Simulation summary

At the DFT-r2SCAN level, H at an interstitial site in amorphous In-Ga-Zn oxide (In:Ga:Zn = 2:2:1 at. ratio) (simulation cell of 168 atoms, sample ID 7, Fermi level at the conduction band bottom, energies vs. ½H2) (remark: a learned potential made the glass; the activation energy is too high, to judge by measurements) shows a sum of the lowest formation energy and the long-range migration barrier, charge +1 of -0.08 eV. At the DFT-HSE06 level, H interstitial in low-density amorphous InGaZnO4 (5.53 g/cm³) (simulation cell of 168 atoms, sample ID 8, Fermi level at the conduction band bottom, energies vs. ½H2) (remark: a learned potential made the glass; the activation energy is too high, to judge by measurements) shows a sum of the lowest formation energy and the long-range migration barrier, charge +1 of 0.40 eV. At the DFT-HSE06 level, H_i defect in amorphous In-Hf oxide, cation ratio In:Hf = 5:1 (simulation cell of 155 atoms, sample ID 3, Fermi level at the conduction band bottom, energies vs. ½H2) (remark: a learned potential made the glass; the activation energy is too high, to judge by measurements on In-Ga-Zn oxides) shows a sum of the lowest formation energy and the long-range migration barrier, charge +1 of 0.32 eV. At the DD-PBE0 level, H at an interstitial site in amorphous In-Sn-Zn oxide (In:Sn:Zn = 3:1:2 at. ratio) (simulation cell of 145 atoms, sample ID 6, Fermi level at the conduction band bottom, energies vs. ½H2) (remark: a learned potential made the glass; the activation energy is too high, to judge by measurements on In-Ga-Zn oxides) shows a sum of the lowest formation energy and the long-range migration barrier, charge +1 of 0.29 eV. At the HISS level, H_i defect in amorphous In-W oxide, cation ratio In:W = 5:1 (simulation cell of 165 atoms, sample ID 1, Fermi level at the conduction band bottom, energies vs. ½H2) (remark: a learned potential made the glass; the activation energy is too high, to judge by measurements on In-Ga-Zn oxides) shows a sum of the lowest formation energy and the long-range migration barrier, charge +1 of 0.65 eV.